Simulation summary

HfTa3Ni2 (Fmm2), (133) surface, no spin | r²SCAN | surface formation energy: 2.8 J/m²
Li4Ca4Sb3As (No. 31) | r2SCAN+rVV10 | cell volume per atom: 23 Å3/atom
Sr7CrTa4V4O24 (No. 7) | r2SCAN+U | cell volume per atom: 12 Å3/atom
Cs7Zn12InSe16 (No. 8) | HSE | theoretical density: 4.90 g cm⁻³
V2ZnN (No. 63), (150) facet | GGA-PBEsol | surface formation energy: 2.0 J/m²
LiPt8Cu15 (No. 69), (113) facet | RPBE | DFT-RPBE adsorption energy Ead of molecularly adsorbed H2O: -0.35 eV
Bi5Se8 (No. 166) | r2SCAN+rVV10 | theoretical density: 7.43 g cm⁻³ | decomposition energy (negative if stable): 53 meV atom⁻¹ | cohesive energy: 3.01 eV atom⁻¹ | DOS at the Fermi level: 0.32 per eV per atom
Na2CdTiSe4 (No. 7), (110) facet | r2SCAN+rVV10 | surface formation energy: 0.3 J/m²
FeCoB8 (No. 115) | r²SCAN | maximum local magnetic moment: 0.26 μ_B | magnetic polarization J: 0.12 T | absolute DOS spin polarization at EF: 18 % | energy advantage of parallel spin alignment over the best alternative arrangement: 5 meV per magnetic atom
lithium gallate (No. 141), interstitial H (H_i) | the study of a defect in HSE06 (with r2SCAN+rVV10's lattice and size correction) | HSE06 donor level of Hi below the conduction band minimum: 0.48 eV | HSE06 acceptor ionisation energy of the defect, measured from the top of the valence band: 4.95 eV | HSE06 trap depth of the deepest defect level, relative to the nearest band edge: 0.48 eV | HSE06 formation energy of H_i⁺ at the VBM (H2 gas reference): -1.49 eV
CuCd2AlTe4 (I-42m), interstitial H | r2SCAN, against HSE06's band edges | donor ionization energy: 0.90 eV | acceptor ionisation energy (EA − EV): 0.89 eV | deepest defect energy level (above the VBM or below the CBM, whichever is closer): 0.89 eV | formation energy of interstitial H⁺ with the Fermi level at the valence band maximum: 0.99 eV
ZrBi2 (No. 62) | r2SCAN+rVV10 | theoretical density: 10.59 g cm⁻³ | cohesive energy: 4.02 eV atom⁻¹ | DOS at the Fermi level: 0.20 per eV per atom